DFT results

Compound & Symmetry & Functional & Remark & Magnetization M [Bohr magnetons per atom] \\
\hline
triclinic CaCoIr3Sn2Sb10 & P1 & r2SCAN meta-GGA & - & 0.0 \\
B2 PdZn & - & r2SCAN meta-GGA & - & 0.0 \\
monoclinic Rb3TlO3 & C2/m & r2SCAN meta-GGA & - & 0.0 \\
orthorhombic LuCuO2 & Pnma & r2SCAN meta-GGA & - & 0.0 \\
hexagonal Sm3MgAlS7 & P6_3 & HSE06 hybrid DFT & 4f moments left out & 0.0 \\
monoclinic K3Ga2V3O12 & C2/c & r2SCAN+U & - & 0.0 \\
trigonal HfAlCN & P3m1 & r2SCAN meta-GGA & - & 0.0 \\
Tl2AgBrCl2 & Cmmm & r2SCAN meta-GGA & - & 0.0 \\